{"formula": "PuAuAs2", "sg": "P4/nmm, no. 129", "xc": "r²SCAN", "As 4s-band center vs. EF (occupied states) [eV]": -10.79, "As 4p electron count per atom (filled states)": 3.4, "As 4p-band center vs. EF (occupied states) [eV]": -2.93}